(110) surface of molybdenum with a 2×1 superstructure of oxygen in threefold hollows at half-monolayer coverage, surface Mo atom (bonded to 2 O and 10 Mo, and to O of the adsorbate; 1.1 Å below the adsorbate-free surface's top heavy atom) beside intact adsorbed acetone, surface concentration Γ = 0.89 nm⁻² by r²SCAN on r²SCAN+rVV10 geometries -> ground-state Bader charge of Mo 0.75 e, atoms-in-molecules (AIM) charge on Mo with the core vacancy present and its charge counted 0.29 e